r2SCAN+rVV10//rev-vdW-DF2 run on SiF2I2(ads) → SiFI2(ads) + F(ads) on hexagonal MoSi2(10-11) (Si termination) (remark: the same calculation in rev-vdW-DF2 missed its lab check) finished: activation energy from the adsorbed reactant = 0.90 eV, ETS relative to the gas-phase reactant = 0.33 eV
r2SCAN+rVV10//rev-vdW-DF2 run on bond-breaking step that turns adsorbed CH3Cl into adsorbed CH3 plus chlorine adatom on N/Ti-terminated TiN(100) (remark: the same calculation in rev-vdW-DF2 missed its lab check; a structure isn't fully relaxed) finished: activation energy from the adsorbed reactant = 0.13 eV, ETS relative to the gas-phase reactant = -0.43 eV
r2SCAN+rVV10//rev-vdW-DF2 run on reaction MoO2(CH3C(O)CHC(CH2)O)(acac)* → MoO2(acac)* + CH3C(O)CHC(CH2)O* on Mo(321), acac: acetylacetonate (remark: the same calculation in rev-vdW-DF2 missed its lab check; the barrier may be far too high, as the path may not begin at the reactant's lowest pose; an earlier saddle may be higher) finished: activation energy from the adsorbed reactant = 0.81 eV
RPBE//rev-vdW-DF2 run on *Al(C2H5)Cl → *Al(C2H5) + *Cl on theta-CuAl2(001) (Al-terminated) finished: activation energy from the adsorbed reactant = 0.35 eV